| compound | case | theory | remark | result |
|---|---|---|---|---|
| aqueous cleavage of the In-O bond of In(OH)2(H2O)-OZn(OH)(H2O)2 (a cluster model of an oxide of In, Ga, Zn or Sn, such as IGZO or ITO) by oxalic acid | 3 further explicit waters, etchant at 1 mol/L, a path on which the metal first binds the new group | PBE0-D3(BJ)/SMD//B3LYP-D4 | this method missed its lab check; includes the metal's uptake of water; the metal may hold too few waters; forms with a further bridge, which can be much lower, were left out | ΔG of the reactant complex vs. separated reactants (25 °C) -70.7 kJ/mol; relative Gibbs energy of TS1 (In-O formation, 25 °C, separated reactants taken as zero) -50.2 kJ/mol; ΔG of the first intermediate (bond unbroken, new non-aqua ligand on the metal) vs. separated reactants at 25 °C -73.1 kJ/mol; G(TS2) − ΣG(isolated reactants) for the In–O bond-forming step at 25 °C -58.2 kJ/mol; Gibbs free energy of the second intermediate (bond intact, new non-water ligand on the metal) relative to the separated reactants at 25 °C -96.2 kJ/mol; free energy of the third transition state (In-O bond breaking) with respect to the isolated reactants at 25 °C -59.6 kJ/mol |
| Zr–O bond cleavage in ZrF3-OZr(OH)3 (a cluster model of ZrO2) by H2O2 in aqueous solution with the reagent's O–O bond left intact | 3 further explicit waters, etchant at 1 mol/L, a path on which the metal first binds the new group | ωB97M-V/SMD//B3LYP-D4 | this method missed its lab check; includes the metal's uptake of water; the metal may hold too few waters; forms with a further bridge, which can be much lower, were left out | ΔG of the reactant complex vs. separated reactants (25 °C) -63.0 kJ/mol; relative Gibbs energy of TS1 (Zr-O formation, 25 °C, separated reactants taken as zero) -33.7 kJ/mol; ΔG of the first intermediate (bond unbroken, new non-aqua ligand on the metal) vs. separated reactants at 25 °C -63.0 kJ/mol; Gibbs free energy change from the isolated reactants to the second transition state (hydrogen transfer) at 25 °C -62.6 kJ/mol; Gibbs free energy of the second intermediate (bond intact, new non-water ligand on the metal) relative to the separated reactants at 25 °C -99.9 kJ/mol; Gibbs free energy of the third intermediate (bond intact, new non-water ligand on the metal) relative to the separated reactants at 25 °C -102.1 kJ/mol |